Calculations on HfReS3Se [P3m1] with r²SCAN+rVV10 (remark: doubtful: it includes the strain energy of another functional's geometry) yield a ΔH_f of -0.89 eV/atom.